[HISS] YMnGe, thin (001)-oriented layer, about 14 Å thick (on the ordered crystal's own axes): net magnetic moment = 1.24 μB per atom
[DFT (r2SCAN)] gadolinium cuprate (No. 139): net magnetic moment = 2.00 μB per atom
[DFT (r2SCAN)] Ta6CrGa (No. 200): net magnetic moment = 0.14 μB per atom
[DFT (PBEsol)] double perovskite MgLa2IrO6(010), 5.6 Å film: net magnetic moment = 0.10 μB per atom
[hybrid DFT (HSE06)] CsFe2Sb2 (I4/mmm) (remark: doubtful: the cells may differ in a second way, such as a distortion that only some of them made, so their differences needn't come from the stated change): net magnetic moment = 1.09 μB per atom
[WC] SrRuFeO6 (No. 149) (remark: doubtful): net magnetic moment = 0.00 μB per atom
[HSEsol] FeRhCu2(100) (No. 119), 5.5 Å film: net magnetic moment = 1.05 μB per atom
[BEEF-vdW] FeCo8 (No. 12): net magnetic moment = 1.72 μB per atom